Computed values

Formula, Space group, System, Functional, Remark, Result, measured
Rb2CuTaSe4, F222, -, r2SCAN+rVV10, -, density 5.02 g/cm³; energy above competing phases -6 meV/atom; cohesive energy 4.23 eV/atom, -
Y4MgCu2Bi, I4/mcm, element: F, DFT-r2SCAN, -, mean binding energy of F in the voids 5.57 eV per atom; swelling on filling with F 2.5 %; F atoms taken up per formula unit 1; energy above rivals once filled with F 17 meV per atom; mean binding energy of the F that fills it 5.57 eV, -
BaI2, P-62m, -, DFT-PBE, -, energy of formation -1.81 eV/atom, BaI2 (Pnma): formation enthalpy -144.7 kcal/mol (298.15 K)
K2LiScBi2, Ibam, -, DFT-PBE, -, volume 34.8 Å³/atom, -
YNiCuSi2, I-4m2, -, DFT-r2SCAN, -, density 5.86 g/cm³; energy above competing phases 6 meV/atom; cohesive energy 5.15 eV/atom; states at Fermi level 0.36 per eV per atom, -
ThOsBr, P-3m1, -, r2SCAN+rVV10, the magnetic order is undecided, net moment 0.06 μB/atom, -
CaMnTeO6, P312, -, r2SCAN+U, -, net moment 0.00 μB/atom, -
KLi2F3, Cmc2_1, -, DFT-r2SCAN, -, net moment 0.00 μB/atom, -
Cs3Cd2Tl10, I4mm, -, DFT-r2SCAN, -, energy of formation -0.11 eV/atom, -
GdFeB4, Cmmm, -, DFT-r2SCAN, -, density 7.27 g/cm³; energy above competing phases -2 meV/atom; cohesive energy 6.12 eV/atom; states at Fermi level 0.18 per eV per atom, -
Hg2Zn2OF6, Fd-3m, -, DFT-r2SCAN, -, density 7.76 g/cm³; energy above competing phases -32 meV/atom; cohesive energy 3.06 eV/atom, -
Ba4Sr3V2O11, I4/mmm, -, r2SCAN+U+rVV10, the magnetic order is undecided, net moment 0.10 μB/atom, -